DFT results

With PBEsol, we obtain for ordered Sn0.25Ge0.125Si0.625 (#8) a frequency of the lowest Γ-point optical mode (negative values denote imaginary frequencies) of 28.30 1/cm.